DFT results

We ran transition-state theory on r2SCAN+rVV10 with rev-vdW-DF2's prefactor on an individual Al atom on an uncovered RuAl(110) substrate (remark: this method missed its lab check on barriers; the program warned about an electronic state; the slab's magnetism may be an artefact) and found that its single-path hopping rate in the second most favourable direction at 25 °C is 1.7e-05 s⁻¹, its single-path hopping rate in the second most favourable direction at 100 °C is 0.060 s⁻¹, its single-path hopping rate in the second most favourable direction at 250 °C is 670 s⁻¹ and its single-path hopping rate in the second most favourable direction at 400 °C is 120000 s⁻¹. When the reaction Zn-O-H* + Hf(NMe2)4 → Zn-O-Hf(NMe2)3* + HNMe2 (next cycle's ligand exchange; following O-H* + ZnMe2 → O-ZnMe* + CH4 and then O-ZnMe* + H2O → O-Zn(OH)* + CH4; the grafted Zn is bonded to one O and one OH of the surface) on hydroxylated (101) surface of α-cristobalite SiO₂, 4.9 OH nm⁻², all single silanols (slab model with a 1.63 nm² lateral cell) is calculated with transition-state theory on HSE06-D3(BJ)//r2SCAN+rVV10 (remark: r2SCAN+rVV10 missed its lab check on barriers; a barrierless path may exist; a lower path may exist; the products lie above the transition state), the base-10 logarithm of the rate constant (s⁻¹) at 100 °C, with the adsorbed state as the initial state is 8.4, the base-10 logarithm of the rate constant (s⁻¹) at 200 °C, with the adsorbed state as the initial state is 9.4, the base-10 logarithm of the rate constant (s⁻¹) at 300 °C, with the adsorbed state as the initial state is 10.0 and the base-10 logarithm of the rate constant (s⁻¹) at 400 °C, with the adsorbed state as the initial state is 10.4. When a single tungsten atom supported on bare α-Al₂O₃(0001) is calculated with transition-state theory on rev-vdW-DF2 with r2SCAN+rVV10's prefactor (remark: the same calculation in r2SCAN+rVV10 missed its lab check on barriers; assumes that the spin changes freely along the path), the hopping rate per path in the easiest direction at 25 °C is 0.0024 s⁻¹, the hopping rate per path in the easiest direction at 100 °C is 2.9 s⁻¹, the hopping rate per path in the easiest direction at 250 °C is 9600 s⁻¹ and the hopping rate per path in the easiest direction at 400 °C is 850000 s⁻¹. We ran HSE06 on r2SCAN geometries on a Zn atom (bonded to 3 O; to 4 O without the defect; 1.70 Å from the defect) at an O vacancy holding one H (charge -1; as H on metal; the missing O was bonded to 3 In and 1 Zn; nearest metals Zn at 1.5 Å, Zn at 1.7 Å, Zn at 1.8 Å, Zn at 2.4 Å and Zn at 3.2 Å) in amorphous InGaZnO₄ (remark: such values missed their lab check; a learned potential made the glass; metals trap two of the electrons, and in HSE06 such forms are almost never as stable as charge +1; includes a lasting rearrangement of the glass) and found that its C_Q (e²qQ/h) of ⁶⁷Zn is 16.8 MHz. We ran rev-vdW-DF2 on cyclic CH(O)CHCHCHCH adsorbed on the Ru(0001) surface and found that its shortest O–Ru bond length between adsorbate and surface is 1.97 Å, its shortest C–Ru bond length between adsorbate and surface is 2.15 Å, its d(O–C) in the adsorbate is 1.41 Å and its longest intra-adsorbate C-C bond length is 1.53 Å. We ran hybrid DFT (HSE06) on N on Si's site next to Pt on Si's site in diamond cubic Si (Fd-3m) (charge 0, spin 1/2, about C1 symmetry, nucleus: Pt with 3 Si at 2.33 to 2.37 Å and 1 N at 2.48 Å, part of the defect and with the most spin) (remark: transition-metal guests' couplings missed their lab check; this charge is never the stable one; much of the isotropic part may be the PAW potential's error; the orbital term is left out, and may be large) and found that its isotropic ¹⁹⁵Pt hyperfine coupling constant A_iso is -300 MHz. When Si–O bond cleavage in Si(OH)₃-OSi(OH)₃ (a cluster model of SiO₂) by aqueous F⁻ in the presence of NH₄⁺ (explicit solvation by 3 extra waters, 1 molar etchant in preassociated form, associative channel) is calculated with ωB97M-V/C-PCM//B3LYP-D4 (remark: this method missed its lab check; the change with temperature is unreliable), the decadic logarithm of the Eyring–Polanyi rate per bond in s⁻¹ at 80 °C with the pre-formed etchant complex at 1 mol dm⁻³ is 4.3. When wurtzite AlN containing 33.3 at.% indium relative to total cations ((0001) layer biaxially strained by 0%, one Al₃₂In₁₆N₄₈ quasirandom cell, no configurational averaging) is calculated with DFT (LDA) (remark: not checked against measurements), the lattice constant a is 3.219 Å and the c is 5.196 Å. We ran HSE06 (partly with r2SCAN force constants) + T-matrix and Boltzmann transport on Mg at the Be position in wurtzite BeO (P6₃mc) (1e20 neutral defects per cm³ at 300 K, in the relaxation time approximation) (remark: the same calculation in r2SCAN missed its lab check) and found that its frequency below which phonons carry 50% of the heat is 10 THz and its phonon MFP Λ at κ_cum/κL = 50% is 56 nm. We ran hybrid DFT (HSE06) on B_i (intralayer) in free-standing monolayer 2H-WS₂ (remark: the same atoms are lower as another defect; not checked against measurements) and found that its binding energy of the free neutral atom to the sheet (positive if bound) is 1.93 eV. We ran r2SCAN+rVV10 on a free-standing (-101) film of 8 cation layers cut from monoclinic (P21/c) Hf0.5Zr0.5O2 (Hf and Zr in alternate planes, with 3 H2O taken up on each face per 35 Å² cell) (remark: not checked against measurements) and found that its average M–OH bond length for surface OH coordinated to 3 cations is 2.31 Å, its average Bader charge of surface OH bonded to 3 cations is -0.71 e, its avg. M–H₂O bond length (surface H₂O, bound to 1 cation) is 2.26 Å and its net Bader charge averaged over surface H₂O units each bonded to 1 metal ion is -0.02 e. When the gas-phase reaction Ge(OEt)2 → Ge(OH)(OEt) + C2H4 is calculated with CCSD(T)//PBE0-D3(BJ) (remark: not checked against measurements), the ΔH‡_298K for a single step is 266.4 kJ mol⁻¹. When a pair of neutral Al and Sr atoms in vacuum (Φ = V/VC, with VC the bare-nucleus Coulomb repulsion, lowest electronic state found) is calculated with scalar-relativistic r2SCAN (remark: not checked against measurements), the screening function of the repulsive pair potential at 1.1 Å is 0.0116, the screening function of the repulsive pair potential at 1.2 Å is 0.00882, the screening function of the repulsive pair potential at 1.3 Å is 0.00659, the screening function of the repulsive pair potential at 1.4 Å is 0.00493, the screening function of the repulsive pair potential at 1.5 Å is 0.00371 and the screening function of the repulsive pair potential at 1.6 Å is 0.00281. When cobalt at the coincidence-site-lattice interface between ruthenium (0001) and titanium (0001) (solute coverage 1 atom per 1.01 nm², 16:13 coincidence cell, 13.9° rotation, Ti strained 2.2% and 2.2%) is calculated with DFT (r2SCAN) (remark: this method missed its lab check; an idealized interface, with no sites tried inside the Ti; the conductor would break within itself first), the free-surface minus interface segregation energy per solute atom (Rice-Wang, negative = embrittling), with the solute on the Ru fracture surface is 0.09 eV and the solute-induced change in work of separation, with the solute on the Ru side after fracture is 0.01 J/m^2. We ran ωB97M-V//ωB97X-D3(BJ) on gaseous PH2PH (remark: not checked against measurements) and found that its adiabatic electron affinity (EA_a) is 1.56 eV. When Si₃N₄/Si(001) interface with a nearby nitrogen vacancy (interface 2, depth 1.6 Å into a-Si₃N₄, 3 silicon neighbors) is calculated with DFT (r2SCAN) (remark: one site in one model; one charge is only metastable; the glass itself may hold the carrier; the same calculation in HSE06 missed its lab check), the thermodynamic transition level ε(+1/0) relative to the Si valence band maximum is 1.75 eV. When Ta at the Sc position in ordered Sc₀.₁₂₅Al₀.₈₇₅N (Cm) (ordered alloy, chemical potentials referenced to the elemental phases) is calculated with hybrid DFT (HSE06) (remark: a hybrid suits this metal reservoir poorly; not checked against measurements), the defect formation energy with EF halfway between the VBM and CBM is 1.91 eV, the thermodynamically stable charge state at EF = E_VBM + Eg/2 is 2 e, the formation energy in the +2 charge state with the Fermi level at the valence band maximum is -3.47 eV, the formation energy in the +1 charge state with the Fermi level at the valence band maximum is 0.19 eV, the formation energy in the 0 charge state with the Fermi level at the valence band maximum is 4.46 eV and the formation energy in the -1 charge state with the Fermi level at the valence band maximum is 9.61 eV. When the gas-phase reaction Zr(OMe)4 + H2O → Zr(OH)(OMe)3 + MeOH is calculated with ωB97M-V//PBE0-D3(BJ) (remark: not checked against measurements), the heat of reaction at 298 K (ΔH, negative if exothermic) is 8.0 kJ mol⁻¹, the Gibbs free energy of reaction at 298 K and 1 bar is -5 kJ mol⁻¹, the Gibbs free energy of reaction at 500 K and 1 bar is -15 kJ mol⁻¹ and the Gibbs free energy of reaction at 700 K and 1 bar is -25 kJ mol⁻¹. We ran r2SCAN+rVV10 on the removal of one surface atom as AlO(g) on O-adsorbed NiAl(110) (θ = 8.7 O/nm², initially adsorbate-free surface) (periodic surface cell, 0.92 nm² in area) (remark: not checked against measurements; a rebuilt layer, which a real surface needn't reach; an upper bound; r2SCAN+rVV10's magnetism here may be an artefact) and found that its removal energy at the easiest site found, with any ligands taken from the surface is 7.37 eV. We ran HSE06//r2SCAN+rVV10 on the removal of one surface atom as SiF4(g) on initially clean beta-Si₃N₄(101̄0) after adsorption of 6.8 × 10¹⁴ HF molecules/cm² (periodic surface cell, 1.32 nm² in area) (remark: not checked against measurements; a rebuilt layer, which a real surface needn't reach; an upper bound) and found that its removal energy at the easiest site found, with any ligands taken from the surface is 4.95 eV. When a surface Si atom (bonded to H, 4 Ni and Si, and to Al of the adsorbate; 0.1 Å below the adsorbate-free surface's top heavy atom) beside intact adsorbed AlH3(NMe3) on bare NiSi (010) substrate (Pnma axes, b < a, c) (surface coverage 0.89 nm⁻²) is calculated with r2SCAN+rVV10 (remark: the thin slab distorts; the surface is metastable, as it has a lower form; at best metastable, as a reacted form is lower), the r(Si-H) is 1.64 Å, the shortest Si–Ni bond is 2.23 Å, the longest Si-Ni bond distance is 2.62 Å, the silicon–silicon bond length is 2.44 Å and the bond length between surface Si and adsorbate Al is 2.65 Å. We ran B3LYP-D4/C-PCM with no outer waters on aqueous [Mo(NO3)(H2O)5]²⁺ (octahedral, quartet, ligand bound by 1 O; ligand, in any protonation state: nitrate) and found that its largest harmonic wavenumber is 3785 cm⁻¹. We ran BEEF-vdW on rescaled rev-vdW-DF2 geometries on Cl in place of one Si atom 3.0 Å below the Co/Si-terminated CoSi(100) surface (remark: the same calculation in rev-vdW-DF2 missed its lab check on pure metals; reference state: run without spin, though it may be magnetic) and found that its E_seg (vs. equivalent site 4.4 Å deep, negative when this site is preferred) is -0.29 eV. We ran ωB97M-V//ωB97X-D3(BJ) on the gas-phase dissociation IrO2(OH)⁺ → IrO(OH)⁺ + O (remark: not checked against measurements; the double hybrid and the other functionals disagree) and found that its E_diss at 0 K is 3.60 eV. We ran B3LYP-D4/C-PCM with no outer waters on aqueous C10H14N2O8²⁻ (singlet, protonated at amine N ×2; ligand, in any protonation state: ethylenediaminetetraacetate) and found that its largest harmonic wavenumber is 3180 cm⁻¹. When an O atom (neighbours Ga at 1.85 Å (which has 3 O), Ga at 1.89 Å (4 O), In at 2.24 Å (4 O); 2.6 Å from the defect) at an O vacancy holding one H (charge 0; as H on metal; the missing O was bonded to 2 In, 1 Ga and 1 Zn; nearest metals In at 2.0 Å, In at 2.1 Å, In at 2.5 Å, Zn at 2.6 Å and Ga at 3.2 Å) in amorphous In-Ga-Zn-O (In:Ga:Zn = 3:1:1) is calculated with LAK on r2SCAN geometries (remark: not checked against measurements; a learned potential made the glass; this form is never the stable one in HSE06), the Fermi contact coupling A_iso of ¹⁷O is -54.5 MHz, the smallest-magnitude principal value of the ¹⁷O hyperfine tensor is -45.8 MHz, the intermediate-magnitude principal value of the ¹⁷O hyperfine tensor is -46.3 MHz and the oxygen-17 principal hyperfine parameter A of largest magnitude is -71.5 MHz. We ran r2SCAN-D4//PBE0-D3(BJ) on the gas-phase reaction Zr(NEt2)4 + HF → ZrF(NEt2)3 + HNEt2 (remark: not checked against measurements; the reactants first form a complex; the barrier from the reactants' complex may be much higher) and found that its ΔH‡ (298 K), one step, relative to separated reactants is -55.4 kJ mol⁻¹. When the fourth transition state in the aqueous cleavage of the Si-N bond of Si(NH2)2F-NHSiH3 (a cluster model of silicon nitride) by H3PO4 (4 further explicit waters, etchant at 1 mol/L, associative path; at this point: H transfer) is calculated with B3LYP-D4/C-PCM, the interatomic distance r(Si-N) for the bond to the departing group is 1.771 Å and the imaginary frequency magnitude is 768 cm⁻¹. We ran HSE06 on r2SCAN+rVV10 geometries on polar orthorhombic (Pca21) ZrO2 with Si on 6.25% of the cation sites ((001) film at -3% biaxial strain, one quasi-random Zr30Si2O64 cell, lowest unconstrained path found for polarization reversal in 32 formula units) and found that its computed energy band gap (at the transition state) is 5.37 eV. When scission of surface-bound Ir(C₂H₅)F₅ into surface-bound IrF₅ and C₂H₅ on Ir(111) is calculated with r2SCAN+rVV10//rev-vdW-DF2 (remark: this method puts whole depositions too far uphill), the ΔE_rxn (species adsorbed separately) is -0.36 eV. When the gas-phase dissociative ionization e⁻ + TeH(NEtMe) → TeH + NEtMe⁺ (rearranged) + 2 e⁻ is calculated with CCSD(T)//ωB97X-D3(BJ) (remark: not checked against measurements), the thermodynamic threshold (T = 0 K) is 6.91 eV. When vacancies created by randomly removing Pt atoms in PtSi (Pnma) (concentration 24% on the platinum sublattice, 12.0 per 100 sites overall, frozen ions, orientationally averaged) is calculated with r2SCAN + Kubo-Greenwood on PBEsol geometries (remark: not checked against measurements; the perfect host distorts too; part may come from the host's own distortion; a cell changed shape, which a film might not allow), the residual resistivity ρ0 is 206 micro-ohm cm and the residual resistivity per unit defect concentration is 17 μΩ cm per % of sites.